Calculated properties

formula, symmetry, case, functional, remark, result
ordered Hf0.5Zr0.5O2, No. 7, "pair made of Ta replacing Hf and La replacing Hf, polar orthorhombic phase, Hf and Zr in alternate (001) planes, charge +1, spin 1/2, about C1 symmetry, nucleus: Zr with 7 O at 2.03 to 2.29 Å, 4.03 Å from the atom with the most spin", r2SCAN on HSE06 geometries, "a lower, rearranged state exists", quadrupole coupling eQVzz/h of ⁹¹Zr 23.5 MHz; net spin on the atom (in its Voronoi cell) 0.007 electrons
baddeleyite (ZrO2), -, "pair made of Ti replacing Zr and Si replacing Zr, charge -1, spin 1/2, about C1 symmetry, nucleus: Zr with 7 O at 2.06 to 2.29 Å, 3.34 Å from the atom with the most spin", DD-PBE0 on HSE06 geometries, not checked against measurements, quadrupole coupling eQVzz/h of ⁹¹Zr -22.0 MHz